TiGa3 [Pm-3m], fixed ScGa3 cell by DFT-PBEsol → average DOS within approximately ±0.2 eV of the Fermi level 0.617 states/eV per atom, mean Fermi velocity ⟨vF⟩ 5.141 10⁵ m/s